{"formula": "tetragonal TiCo4Al3 intermetallic", "sg": "No. 139", "xc": "optB88-vdW", "N(E) within ~0.2 eV of EF [states/eV per atom]": 0.630, "DOS spin polarization near EF [%]": 46.59, "largest local spin magnetic moment μ_spin [μ_B]": 0.279}